Computed values

TASK run on interstitial O near the interface of amorphous HfO2 on amorphous InGa3Zn2O8, 0.7 Å into the amorphous HfO2 from interface 1, bonded to 2 O at charge +2, bonded to 2 Hf + 2 Zn at charge -2 (remark: one site in one model; shallow levels aren't counted; includes a wider rearrangement of the stack) finished: stable charge with the Fermi level at the VBM of amorphous InGa3Zn2O8 = 2 e, stable charge with the Fermi level at the CBM of amorphous InGa3Zn2O8 = -2 e